According to DFT-r2SCAN, orthorhombic SrGa4S7 (space group Pmn2_1, no. 31) has a bulk modulus B of 22.3 GPa.
At the DFT-r2SCAN level, orthorhombic Zn2(SeO3)F2 (space group Pnma, no. 62) shows a bulk modulus B of 80.4 GPa.
According to DFT-r2SCAN, orthorhombic KP4N7 (space group Pnma, no. 62) has a bulk modulus B of 127 GPa.
According to DFT-r2SCAN, monoclinic LaAu(CO3)2 (space group C2/c, no. 15) has a bulk modulus B of 66.8 GPa.
According to DFT-r2SCAN, orthorhombic TiW (space group Cmmm, no. 65) has a bulk modulus B of 199 GPa.
According to DFT-r2SCAN, hexagonal HfZrTi (space group P6_3/mmc, no. 194) has a bulk modulus B of 92.3 GPa.
According to r2SCAN+rVV10, Ba2Rh3 (space group P-3m1) has a bulk modulus B of 16.4 GPa.
At the DFT-r2SCAN level, orthorhombic V12MoAl3 (space group Pmmm, no. 47) shows a bulk modulus B of 165 GPa.
At the r2SCAN+rVV10 level, monoclinic Ba6AgO2 (space group C2/c, no. 15) shows a bulk modulus B of 12.7 GPa.
At the DFT-r2SCAN level, trigonal Sc3InCN (space group P-3m1, no. 164) shows a bulk modulus B of 104 GPa.
According to DFT-r2SCAN, tetragonal La4IrIn3 (space group P4/mmm, no. 123) has a bulk modulus B of 53.7 GPa.
At the r2SCAN+rVV10 level, In2Te2Se (space group I41md) shows a bulk modulus B of 15.6 GPa.
According to r2SCAN+rVV10, tetragonal AgSnSiSe4 (space group I-4, no. 82) has a bulk modulus B of 27.1 GPa.
At the r2SCAN+rVV10 level, olivine-type Mg2SnSe4 shows a bulk modulus B of 47.5 GPa.
At the DFT-r2SCAN level, La5Ag4Ga (space group P4/mmm) shows a bulk modulus B of 54.6 GPa.
According to DFT-r2SCAN, tetragonal Co2PdPtSi2 (space group P4mm, no. 99) has a bulk modulus B of 218 GPa.